DFT results

DFT-PBEsol predicts that Ga2ZnMgBa (space group I-4m2, #119) (+2% uniaxial strain along [110], other dimensions held) has a near-Fermi-level density of states (DOS, window half-width ≈ 0.2 eV) of 0.458 states/eV per atom, an energy relative to the unstrained structure of 2.302 meV per atom and a uniaxial tensile stress (negative in compression) of 1.546 GPa.